First-principles data

formula; case; theory; remark; result
a-InGaZnO4 surface at a coverage of 6.9 OH/nm²; "band of the bend of OH bonded to Hf and In (the lower in wavenumber of 2 such; one mode per cell) at the reacting site before the step O-HfCl3* + H2O → O-HfCl2(OH)* + HCl (earlier: HfCl4 binds at O-H and loses Cl as HCl), 1.2 nm² cell"; DFT-PBEsol; "not checked against measurements; one small patch, and a learned potential made the glass; other bonds also changed, which the equation doesn't show"; infrared band strength per cell for out-of-plane polarisation 57 km/mol
bare (110)-oriented Mo; "band of the antisymmetric N-C stretch of CH bonded to two C and N (mixed with the rock of CH3 bonded to C; C-C stretch of CH3 bonded to C; one mode per cell) at the reacting site after the step SiH3(NiPr2) → SiH3* + NiPr2*, 1.1 nm² cell"; r²SCAN+rVV10; "not checked against measurements; the product may have lower forms"; infrared band strength per cell for out-of-plane polarisation 0.0 km/mol
bare (111)-oriented Ir; "band of the C-H stretch of CH3 bonded to N (the lower in wavenumber of 2 such; 3 modes per cell) at the reacting site after the step Ti(NMe2)4 → Ti(NMe2)3* + NMe2*, 1.0 nm² cell"; r²SCAN+rVV10; "not checked against measurements; the product may have lower forms"; infrared band strength per cell for out-of-plane polarisation 0.5 km/mol
OH-terminated α-Al2O3(0001) with 15.3 bridging OH nm⁻²; "band of the antisymmetric Mo-O stretch of O bonded to two Al and Mo (mixed with the skeletal bend at Al bonded to six O; 2 modes per cell) at the reacting site after the step O-H* + (O)2MoF4* → (O)3MoF3* + HF (earlier: MoF6 binds at O-H and loses F as HF, then the grafted group loses F as HF to another O-H), 1.4 nm² cell"; r²SCAN+rVV10; "not checked against measurements; the product may have lower forms; less sure, as it couples to atoms that were held"; infrared band strength per cell for out-of-plane polarisation 6.9 km/mol
hydroxylated α-cristobalite SiO2(101) (single silanols, 4.9 OH/nm²); "band of the Si-O stretch of OH bonded to Si (mixed with the bend of OH bonded to Si; motion of the slab's own bonds; the lower in wavenumber of 2 such; one mode per cell) at the reacting site after the step Zr-O-H* + HfCl4 → Zr-O-HfCl3* + HCl (earlier: ZrCl4 binds at O-H and loses Cl as HCl, then H2O replaces the grafted group's Cl with OH, releasing HCl (three times)), 1.6 nm² cell"; DFT-PBEsol; "not checked against measurements; the product may have lower forms; rough, from few k-points"; absolute IR intensity A per cell (E ∥ surface, both directions summed) 39 km/mol
bare Ru(0001); "band of the C-H stretch of CH bonded to two C and Ru (the lower in wavenumber of 2 such; 2 modes per cell) at the reacting site after the step aniline → NHPh* + H* (aniline dissociates at a bond to H), 1.0 nm² cell"; rev-vdW-DF2; "not checked against measurements; the product may have lower forms"; infrared band strength per cell for out-of-plane polarisation 0.1 km/mol
(111) surface of MgO, hydroxylated with 13.1 bridging OH per nm²; "band of the bend of OH bonded to three Mg (mixed with the bend of OH bonded to Hf and three Mg; the 3rd highest in wavenumber of 4 such; 3 modes per cell) at the reacting site after the step O-H* + Hf(NMe2)4 → O-Hf(NMe2)3* + HNMe2, 0.9 nm² cell"; r²SCAN+rVV10; "not checked against measurements; the product may have lower forms"; infrared band strength per cell for out-of-plane polarisation 29 km/mol
bare monoclinic ZrO2(-111); band of the Mo-O stretch of O bonded to Mo and two Zr (one mode per cell) at the reacting site after the step MoO2Cl2 → MoO2Cl* + Cl*, 1.3 nm² cell; rev-vdW-DF2; "not checked against measurements; the product may have lower forms"; infrared band strength per cell for out-of-plane polarisation 38 km/mol
(2×1)-reconstructed Si(100) surface with each dimer atom capped by a single H; band of the C-H stretch of CH bonded to two C (5 modes per cell) at the reacting site after the step Si-H* + SiPh(OMe)3 → Si-SiPh(OMe)2* + MeOH, 1.2 nm² cell; r²SCAN+rVV10; "not checked against measurements; the product may have lower forms"; infrared band strength per cell for out-of-plane polarisation 8.0 km/mol
bare (111)-oriented Al; band of the rock of CH3 bonded to Al (2 modes per cell) at the reacting site after the step SiMe3* → SiMe2* + Me* (earlier: SiMe3(NMe2) dissociates at its bond to NMe2), 1.1 nm² cell; rev-vdW-DF2; "not checked against measurements; the product may have lower forms"; infrared band strength per cell for out-of-plane polarisation 9.0 km/mol
(0001) surface of β-Si3N4 bearing 6.0 NH2 and 6.0 NH per square nanometer; band of the antisymmetric Si-N stretch of NH bonded to two Si (one mode per cell) at the reacting site before the step Ru(chd)(CO)3 → Ru(chd)(CO)2* + CO (chd = 1,3-cyclohexadiene), 1.5 nm² cell; r²SCAN+rVV10; "not checked against measurements; less sure, as it couples to atoms that were held"; infrared band strength per cell for out-of-plane polarisation 3.3 km/mol
bare AlN(10-10) surface with no adsorbates; band of the antisymmetric N-C stretch of CH3 bonded to N (one mode per cell) at the reacting site after the step SiMe3(NMe2) → SiMe3* + NMe2*, 0.9 nm² cell; rev-vdW-DF2; "not checked against measurements; the product may have lower forms"; infrared band strength per cell for out-of-plane polarisation 0.2 km/mol